Computed values

Formula, Symmetry, Case, Theory, Remark, Result
amorphous In-Ga-Zn-O (In:Ga:Zn = 4:2:3), -, "O atom (bonded to 2 In and 2 Zn; 2.95 Å from the defect) at an O vacancy (charge 0; the missing O was bonded to 3 In and 1 Zn; nearest metals In at 1.7 Å, In at 2.1 Å, Zn at 2.4 Å, In at 2.7 Å and Zn at 3.1 Å)", r2SCAN, not checked against measurements; a learned potential made the glass; it may ionize in a larger cell; with the core hole its sign may differ, initial-state O 1s binding-energy shift (relative to its element's mean in the defect-free film) -0.12 eV; initial-state O 1s binding-energy shift (relative to the same atom without the defect) 0.14 eV
SiF3I on the Mo/Si-terminated (110) surface of tetragonal MoSi2, -, -, optB88-vdW//rev-vdW-DF2, the same calculation in rev-vdW-DF2 missed its lab check on binding energies, harmonic free energy of adsorption at 10 Pa (200 °C) 0.39 eV; harmonic free energy of adsorption at 10 Pa (300 °C) 0.63 eV; harmonic free energy of adsorption at 10 Pa (400 °C) 0.87 eV
"(Sc_Ga, O_N) defect pair at the 180° domain wall parallel to (10-10) in hexagonal wurtzite GaN", -, "zigzag inversion domain boundary (IDB*), charge state q = +1, defect at fractional coordinates (0.333, 0.667, 0) and (0.333, 0.667, -0.5) of the non-polar parent cell, one defect per 99 Å² of wall, planar wall motion", PBEsol on r2SCAN+rVV10 geometries, "not checked against measurements; uncorrected for its images' field, which can attract the wall", barrier for the wall to step through the defect (easier direction) 3.133 eV; barrier for the wall to step through the defect (harder direction) 3.209 eV; highest overall climb for the wall to pass the defect (easier direction) 3.347 eV; highest overall climb for the wall to pass the defect (harder direction) 3.595 eV
polar orthorhombic (Pca21) Hf0.5Zr0.5O2 with Ba on 3.12% of the cation sites and compensating vacancies on 1.56% of the O sites, -, "stress-free, one quasi-random Zr16Hf15BaO63 cell", PBEsol, not checked against measurements, Hill bulk modulus 198 GPa; Hill shear modulus 100 GPa
an extra Ru atom in amorphous SiOₓ with x = 1.5, -, "charge 0, mean over cells' lowest sites", HSE06 on r2SCAN geometries, not checked against measurements; the glass is a bond-switching model, solution energy (against a free Ru atom) -4.08 eV
breaking of the B-F bond on acid hydrolysis of the [B(OH)F2-F]⁻ anion by H3O⁺ in water, -, "reactants plus 3 explicit H2O, etchant conc. 1 M, dissociative mechanism", r2SCAN-D4/SMD//B3LYP-D4, "this method missed its lab check; rough, as its top isn't a saddle", "Gibbs energy barrier at 25 °C (largest rise from the reactants or any minimum reached first) 65.7 kJ/mol; log10 of the Eyring rate per bond in s⁻¹ (25 °C, 1 mol/L of etchant) 1.3"
polar Pca2₁ phase of HfO2 with 9.38 cat.% Pb and compensating vacancies on 4.69% of O sites, -, "unstressed, one Hf29Pb3O61 SQS, uniform polarization inversion, SA-type oxygen displacement across the cation planes, Pbcm structure on the path", LDA, the same calculation in r2SCAN+rVV10 missed its lab check; real films switch at far lower fields, intrinsic coercive field from the path's steepest slope (forward) 16.6 MV/cm; intrinsic coercive field from the path's steepest slope (backward) 18.8 MV/cm
clean (001) surface of C54-TiSi2, -, "MoO2Cl2 adsorbed on a full inhibitor layer of 3-hexyne (bound by hexyne → C6H9* + H*; 2.6 per nm²), less one molecule per cell,, lateral cell area 1.57 nm², under 10 Pa of gas", transition-state theory on r2SCAN+rVV10, not checked against measurements; the slab has a lower form; with estimated vibrations, "log10 of the equilibrium fractional coverage by the intact molecule, ignoring reactions (400 °C) 0.0"
a-HfO2 with an OH site density of 6.7 sites/nm², -, "reaction Hf(NEtMe)4 → HfC12H32N4(H)* (in which the surface's O-H bond parts, with what it took from the surface in brackets; Hf(NEtMe)4 = tetrakis(ethylmethylamido)hafnium) at a full inhibitor layer of acetic acid (bound by AcOH + OH* → C2H3O2* + H2O; 6.7 per nm²), less one molecule per cell,, lateral cell area 1.19 nm², under 10 Pa of gas", transition-state theory on ωB97M-V//r2SCAN+rVV10, not checked against measurements; crowded by its periodic images; one patch of a glass that a learned potential made; with estimated vibrations, "Arrhenius activation energy of the reaction from the adsorbed state (250 °C) 0.79 eV; log10 of the rate constant of the reaction from the adsorbed state in s⁻¹ (250 °C) 5.5; log10 of the forward rate per site in s⁻¹, ignoring the reverse reaction (250 °C) -3.7"
uncovered (111) face of CoSi2 with a terminal silicon–cobalt–silicon trilayer, -, "intact adsorbed AlCl3, coverage 0.91 × 10¹⁴ cm⁻²", r2SCAN on r2SCAN+rVV10 geometries, -, work function with the adsorbate 5.39 eV
Si, Fd-3m, "Mo on an interstitial site at the 90° Lomer dislocation, Burgers vector 1/2⟨110⟩, line along ⟨110⟩, glide plane (001), core structure: 5/7 ring, one defect per 15.4 Å of line", r2SCAN, not checked against measurements; the crystal between the cell's cores is strongly sheared, "transition level above the bulk valence band (+1/0, in the bulk) 0.08 eV"
an isolated pair of neutral Ir atoms, -, "lowest electronic state found, relative to the separate atoms", scalar-relativistic r2SCAN, not checked against measurements, interaction energy (1 Å apart) 307.7 eV